DFT results

According to r2SCAN, YAuSn (P6₃mc) has a r2SCAN square-wire resistivity ρ (w = 8 nm, T = 300 K) of 153.9 micro-ohm cm.